Computed values

With r2SCAN+D3(BJ), we obtain for H6S2IBr (space group R3m, No. 160) (remark: doubtful: it relaxed to a cell whose proportions differ from the given one's by over 8%) a formation enthalpy of -0.29 eV atom⁻¹. With r2SCAN, we obtain for ScTiNi4Al2 (space group P4/mmm, No. 123) a formation enthalpy of -0.65 eV atom⁻¹. Calculations on Pb3ZnSe2Te2 (space group R3m, No. 160) with LDA (remark: doubtful: it includes the strain energy of another functional's geometry) yield a formation enthalpy of -0.36 eV atom⁻¹. Calculations on Mg4LaSi3 (space group P4/mmm, No. 123) with PET-MAD-S 1.6 (machine-learned potential) yield a formation enthalpy of -0.39 eV atom⁻¹. Calculations on Mn2RuAl3 (space group P4/mmm, No. 123) with HSE06 (remark: doubtful) yield a formation enthalpy of -0.42 eV atom⁻¹. Calculations on Zr2Co3Al (space group R-3m) with RPA@r2SCAN yield a formation enthalpy of -0.38 eV atom⁻¹. With vdW-DF2, we obtain for Cu4SnPbSe6 (space group Cm, No. 8) a formation enthalpy of -0.29 eV atom⁻¹. With PBEsol, we obtain for Hf2MgN (space group Cmcm, No. 63) a formation enthalpy of -0.91 eV atom⁻¹. With HSE06, we obtain for WIrRh2 (space group Cmcm) a formation enthalpy of -0.38 eV atom⁻¹. Calculations on AgAl3P2Te2 (space group P-4m2, No. 115) with PBEsol yield a formation enthalpy of -0.38 eV atom⁻¹. Calculations on Hf2NbTiN2 (space group Amm2, No. 38) with r2SCAN+D3(BJ) yield a formation enthalpy of -1.33 eV atom⁻¹. Calculations on CoPd5 (space group Cmmm, No. 65) with HSE06 yield a formation enthalpy of -0.25 eV atom⁻¹.